Crystal; Symmetry; Case; Method; Remark; Result
ZnInGaO4; R3m; Co on In's site, ordered model, charge +1, 1 unpaired electron, no free-carrier scattering, 1e20 defects/cm³; r²SCAN + T-matrix and Boltzmann transport; "this method missed its lab check on dopants that give free carriers; the defect's scattering is probably a little low; leaves out scattering by the defect's spin or reorientation; the change in the bonds probably reaches beyond the atoms calculated; the real, disordered material conducts heat much less well"; "κ_lat perpendicular to c at room temperature 24.1 W/m·K; lattice thermal conductivity along the c axis at room temperature 16.0 W/m·K"
4H-SiC; P63mc; Ta interstitial, polytype 4H, defect charge +3, defect conc. 1E20/cm3, excl. free-carrier scattering; r²SCAN + T-matrix and Boltzmann transport; "this method missed its lab check on dopants that give free carriers; the defect's scattering is probably a little low"; "κ_lat perpendicular to c at room temperature 103 W/m·K; lattice thermal conductivity along the c axis at room temperature 90.4 W/m·K"
alpha-Ga2O3; R-3c; B on Ga's site, charge +4, B relaxed off the site, no free-carrier scattering, 1e20 defects/cm³, averaged over directions; PBEsol (partly with r²SCAN force constants) + T-matrix and Boltzmann transport; "the same calculation in r2SCAN missed its lab check on dopants that give free carriers; the defect's scattering is probably a little low; rough, as an atom is too loosely held to be harmonic"; lattice thermal conductivity at room temperature with defect scattering from force-constant changes only 8.87 W/m·K